Calculated properties

Within r²SCAN, La2OSe2 (P21/c) is found to have a calculated band gap of 2.50 eV.
Mg2Zn2Te3Se (C2) was studied in r2SCAN+rVV10, where its calculated band gap equals 2.28 eV.
NdRbS$_{2}$ (R$\bar{3}$m) was studied in HSE (remark: 4f levels left out), where its calculated band gap equals 3.13 eV.
Ba2GeSe4 (P21/m) was studied in HSE, where its calculated band gap equals 2.35 eV.
Within HSE, Cd$_{4}$SiSe$_{6}$ (Cc) is found to have a calculated band gap of 1.79 eV. As measured, it has a band gap of 1.95 eV (monoclinic).
Pb$_{2}$Tl$_{2}$Te$_{3}$ (C2/c) was studied in HSE, where its calculated band gap equals 1.11 eV.
ZrSe$_{2}$S (P2$_{1}$/m) was studied in G0W0 with spin-orbit coupling, where its calculated band gap equals 1.49 eV.
Within HSE, La$_{2}$Si$_{3}$O$_{9}$ (P6$_{3}$/m) is found to have a calculated band gap of 6.11 eV.